[DFT-PBEsol] Ba6NaCd2In3 intermetallic (Immm): V/N = 37 A^3/atom
[DFT-PBEsol] Ti2CuPdGa2 intermetallic (P-6m2): V/N = 14 A^3/atom
[DFT (r2SCAN)] Cd5 S5 Te1 Zn1 (Cm): V/N = 23 A^3/atom
[TM] As2 Ge2 Nb1 Ti1 (P4mm): V/N = 16 A^3/atom